At the RPBE level, Sn_Mo at the (112)[11̄0] STGB in C11b MoSi₂ (with 1.22 solute atoms per square nanometre) (remark: not checked against measurements) shows an E_seg (best site, relative to the matching site in bulk MoSi₂, negative if bound) of -2.70 eV.
At the ωB97M-V//ωB97X-D3(BJ) level, gaseous (CH3)2CHNHCHNC(CH3)2 (remark: not checked against measurements) shows a first adiabatic ionization energy of 5.21 eV.
At the r2SCAN level, BaTiO₃ (space group #99) (tetragonal perovskite structure, in tension along [100], other stresses relaxed) (remark: in r2SCAN the structure is unstable, or nearly so, even before it's strained) shows a transverse strain ε_[010] under an applied tensile strain of 30% of -4.4 % and a transverse strain ε_[010] under an applied tensile strain of 32.5% of -4.7 %.
At the PBE0-D3(BJ)//ωB97X-D3(BJ) level, the gas-phase dissociative ionization e⁻ + SiF3(dmae) → SiF3⁺ + dmae + 2 e⁻ (dmae: 2-dimethylaminoethoxo) (remark: not checked against measurements) shows a thermodynamic energy threshold E_thr at 0 K of 14.46 eV.
According to rev-vdW-DF2, CH₃C(CH₃)NCCH₂ adsorbed on the Ni/Si termination of NiSi(111) has an adsorbate net charge from Bader charge analysis of -1.96 e, an adsorbate-induced work function change, one adsorbate per 1.16 nm² of -0.65 eV and a highest harmonic vibrational frequency of the adsorbate of 3090 1/cm.
According to r2SCAN, RuAl (space group Pm-3m) (under a constant hydrostatic pressure of 8 GPa, in tension along [100], other stresses relaxed, stress and strain counted from the hydrostatic state) has a lowest normal-mode frequency of a small supercell at tensile strain ε = 15% (centre-of-mass translations omitted, negative for an unstable mode) of 2.33 THz.
According to PBE0-D3(BJ)/SMD//B3LYP-D4, Ge-Si bond breaking by F⁻(aq) in SiGe modeled as a Ge(SiH₃)(OH)₂-SiH₃ cluster (microsolvated by 3 extra waters, 1 mol/L etchant, associative route) (remark: this method missed its lab check) has a Gibbs energy change ΔG for forming the prereaction complex from the separated reactants at 25 °C of 22.1 kJ/mol, a first transition-state free energy referenced to the reactants at infinite separation (germanium–fluorine bond formation, 25 °C) of 47.9 kJ/mol, a Gibbs energy change from the separated reactants to the first intermediate (adduct) at 25 °C of 42.7 kJ/mol, a G_rel(TS2) at 25 °C (Ge–Si bond rupture, isolated reactants = 0) of 122.4 kJ/mol, a Gibbs energy of the 2nd intermediate with respect to the infinitely separated reactants at 25 °C (bond ruptured, new group attached to the centre) of 118.7 kJ/mol and a free energy of the H-transfer transition state TS3 relative to the isolated reactants at 25 °C of 121.3 kJ/mol.
At the r2SCAN+rVV10 level, yttrium-doped wurtzite GaN (16.7% of cation sites) ((0001)-oriented film at +2% biaxial strain, single Ga₄₀Y₈N₄₈ special quasirandom structure) shows a crystal volume per cation-sublattice site of 25.09 Å^3, a unit-cell c/a ratio of 1.541, a mean internal coordinate u of 0.3896 and an average in-plane stress (positive = tensile, negative = compressive) of 6.2 GPa.
According to r2SCAN, Pt substituting for Ru at the I1 intrinsic stacking fault on (0001) in Ru (space group #194) (remark: this method missed its lab check; the reference site may not be converged) has a Δγ per 1% of sites (dilute random solution estimate) of -8.5 mJ/m².
According to rev-vdW-DF2//r2SCAN+rVV10, Hf(OEt)4 adsorbed on dried amorphous SiO2, with strained, exposed Si and 1.4 free OH per nm² (coverage 0.34 per nm², reacted: split into HfC6H15O3 (on O and Si) and C2H5O (on Si), 1 Hf-O bond opened) (remark: the same calculation in r2SCAN+rVV10 missed its lab check; one small patch, and a learned potential made the glass; counts from the monomer, though the vapour can be largely dimers; the surface is metastable, as it has a lower form; other products may be lower) has a reaction energy for chemisorption from the gas, with reaction at the surface (negative = exothermic) of -4.97 eV.
At the RPBE level, PtAg3 (space group Pm-3m) (remark: not checked against measurements) shows a Fermi surface area (both spin channels included) of 27.4 Å⁻², a ⟨vF⟩ of 9.98 ×10⁵ m/s and a g(EF), electronic density of states per atom at the Fermi level of 0.336 states/(eV atom).
At the transition-state theory on ωB97M-V//r2SCAN+rVV10 level, the reaction Hthd → thd* + H* (by O-H scission; Hthd = 2,2,6,6-tetramethyl-3,5-heptanedione (enol)) on amorphous Al₂O₃ film surface with an areal OH density of 7.2/nm² (lateral cell area 2.22 nm², under 10 Pa of gas) (remark: r2SCAN+rVV10 missed its lab check on sticking probabilities; one patch of a glass that a learned potential made; the product can fall back, so it assumes a further step that takes 1 s; the slab has a lower form; with estimated vibrations) shows a log10 of the net rate per site in s⁻¹ at 150 °C, for this reaction in the absence of competing ones of -12.0, a log10 of the net rate per site in s⁻¹ at 250 °C, for this reaction in the absence of competing ones of -10.6, a log10 of the net rate per site in s⁻¹ at 350 °C, for this reaction in the absence of competing ones of -11.3 and a log10 of the net rate per site in s⁻¹ at 450 °C, for this reaction in the absence of competing ones of -11.9.
At the LDA on r2SCAN+rVV10 geometries level, the short-circuited Mo(110)/Pca2_1-Hf₀.₅Zr₀.₅O₂(001)/Mo(110) heterostructure (8 cation planes thick, ordered alloy, bcc Mo strained to fit the film, abrupt single-domain model, polarization counted from cubic fluorite, with Y in place of all the outermost cations and 1/2 O removed for each outermost cation at its top interface, at the top electrode) (remark: the same calculation in r2SCAN+rVV10 missed its lab check; includes any change in the interface's bonding) shows a Φn(P away from electrode) − Φn(P toward electrode) of 1.98 eV.
At the LAK on r2SCAN geometries level, an In atom (bonded to 5 O; 3.49 Å from the defect) at interstitial H (charge +1; as a hydroxyl; nearest metals Ga at 2.4 Å, Ga at 2.7 Å, In at 2.8 Å, Ga at 3.1 Å and Ga at 3.4 Å) in a-InGaZnO (In:Ga:Zn = 3:2:1) (remark: such values missed their lab check, which had only other elements; a learned potential made the glass) shows a ¹¹⁵In NQCC (C_Q) of 229 MHz.
According to r2SCAN, the tetragonal (P42/nmc) phase of HfO₂ doped with Sr on 6.25% of cation sites, with 3.12% of the O sites vacant for charge compensation (Hf₃₀Sr₂O₆₂ SQS supercell, one configuration, matched to the polar phase's (111) plane at -2% biaxial strain, own lowest-energy orientation) (remark: not checked against measurements; the tetragonal cell is distorted, and is tetragonal only on average) has an average ion-clamped dielectric constant ε∞ of 4.59.
At the r2SCAN level, an O atom (bonded to 3 Ga; 3.34 Å from the defect) at an O vacancy (charge 0; the missing O was bonded to 1 In, 2 Ga and 1 Zn; nearest metals Ga at 1.6 Å, In at 1.7 Å, Ga at 2.5 Å, Zn at 2.6 Å and In at 3.8 Å) in a-InGaZnO (In:Ga:Zn = 1:2:1) (remark: not checked against measurements; a learned potential made the glass; with the core hole its sign may differ) shows an initial-state ΔBE(O 1s) vs. the O mean in the defect-free film of -0.24 eV and an O 1s binding energy shift in the initial-state approximation, relative to the same atom without the defect of -0.26 eV.